Formula & Symmetry & Case & Functional & Remark & Result & experiment \\
\hline
Pt$_4$Rh(10$\bar{1}$1) surface & R$\bar{3}$m & t$_{film}$ = 4.8 Å & HSE06 & doubtful: it includes the strain energy of another functional's geometry & surface energy 1.96 J/m² & - \\
trigonal Na3InCl6 & P-31c & (0001) surface, 12.4 Å film & HSE12s & - & electron affinity 3.91 eV & - \\
Al$_2$YZn$_2$ & I4/mmm & - & HSE06 & - & formation energy -0.44 eV per atom & - \\
Ba$_2$O$_6$ReSr & I4/m & - & MACE-MPA-0 (machine-learned potential) & - & formation energy -2.59 eV per atom & - \\
Li4CaSb2 & R-3m & (10-11) surface, 7.9 Å film & HISS+SOC & - & electron affinity 1.53 eV & - \\
chalcopyrite AlCuTe$_2$ & - & substitutional rhenium impurity at the copper site, 1 out of 10 & AM05 & - & net spin moment of the cell 1.998 μB; largest spin moment on one atom 1.083 μB & - \\
CdHg2Se2Te & Cmc21 & (100) surface, 6.6 Å film & HSE06 & - & theoretical smallest direct gap 2.227 eV & - \\
O$_5$Ta$_2$ & Pmmn & - & TASK & - & theoretical widest gap near the Fermi level 3.465 eV; theoretical gap between filled and empty levels 3.465 eV & O5Ta2 (phase not stated): band gap 4.2 eV (300 K) \\
Cs$_2$Ge$_2$PbTe$_4$ & C2/m & - & SevenNet-l3i5 (machine-learned potential) & - & formation energy -0.54 eV per atom & - \\
MgGa12 & Im-3 & neutral Mg-on-Ga antisite, 26-atom cell & PBEsol & - & density of states within about 0.4 eV of the Fermi level 0.384 states/eV per atom & - \\
Sn3GeSi2N8 & R3m & neutral Sn-on-Si antisite (4-fold site), 28-atom cell & HSE06 & - & theoretical widest gap near the Fermi level 2.378 eV; theoretical gap between filled and empty levels 2.378 eV & - \\
ordered Al$_{0.5}$In$_{0.5}$N & P4/mmm & - & HSE12 & - & theoretical band gap 2.81 eV & Al0.5In0.5N (alloy, wurtzite, P63mc): optical gap 2.56 eV (film, sputtered on sapphire, degenerate n-type 10^20-10^21 cm-3, Burstein-Moss shifted) \\
LaY4 & R-3m & (0001) surface, 14.4 Å film & r²SCAN & - & density of states within about 0.2 eV of the Fermi level 1.683 states/eV per atom & - \\
In4GaAs4Sb & Cm & neutral As vacancy (site 2 of 4), 30-atom cell, from the pure elements & PBEsol+D3(BJ) & doubtful: it includes the strain energy of another functional's geometry & formation energy 2.64 eV & - \\
CdMg$_2$O$_4$Zn & Cm & neutral oxygen vacancy (next to 2 Cd, 1 Mg and 1 Zn), 32-atom simulation cell, with respect to the elemental phases & PBEsol & - & formation energy 2.91 eV & - \\
MoS$_8$Ta$_2$W & P3m1 & - & HSE06+D3(BJ) & doubtful: the cell's symmetry or starting geometry may have kept it from a lower structure & density of states within about 0.4 eV of the Fermi level 0.269 states/eV per atom & - \\